DFT-r2SCAN predicts that AcNiSi<sub>3</sub> (actinium nickel silicide) in No. 107 has a r2SCAN resistivity of a square wire of width 8 nm at 300 K of 22.4 μΩ-cm.
DFT-r2SCAN predicts that NaCl-type yttrium bismuthide has a r2SCAN resistivity of a square wire of width 8 nm at 300 K of 98.8 μΩ-cm.
DFT-r2SCAN predicts that Ta2WCN2 in Amm2 has a r2SCAN resistivity of a square wire of width 8 nm at 300 K of 32.8 μΩ-cm.
DFT-r2SCAN gives La2MgSn2 in P4/mbm a r2SCAN resistivity of a square wire of width 8 nm at 300 K of 86.1 μΩ-cm.
DFT-r2SCAN gives antiperovskite Sc3InN in Pm-3m a r2SCAN resistivity of a square wire of width 8 nm at 300 K of 49.3 μΩ-cm.
DFT-r2SCAN predicts that Zr<sub>6</sub>RuSb<sub>2</sub> (zirconium ruthenium antimonide) in No. 189 has a r2SCAN resistivity of a square wire of width 8 nm at 300 K of 66.7 μΩ-cm.
DFT-r2SCAN predicts that intermetallic Pd<sub>3</sub>HgTlPb in No. 187 has a r2SCAN resistivity of a square wire of width 8 nm at 300 K of 14.1 μΩ-cm.
DFT-r2SCAN gives intermetallic ThAu<sub>2</sub> in No. 191 a r2SCAN resistivity of a square wire of width 8 nm at 300 K of 32.0 μΩ-cm.
DFT-r2SCAN gives H2 N1 Zr2 in No. 164 a r2SCAN resistivity of a square wire of width 8 nm at 300 K of 24.5 μΩ-cm.
DFT-r2SCAN gives ThCo<sub>2</sub>B<sub>2</sub> (thorium cobalt boride) in No. 139 a r2SCAN resistivity of a square wire of width 8 nm at 300 K of 14.1 μΩ-cm.
DFT-r2SCAN predicts that C2 In1 S1 Zr4 in No. 187 has a r2SCAN resistivity of a square wire of width 8 nm at 300 K of 31.1 μΩ-cm.
DFT-r2SCAN predicts that LiMgAgZn in F-43m has a r2SCAN resistivity of a square wire of width 8 nm at 300 K of 16.3 μΩ-cm.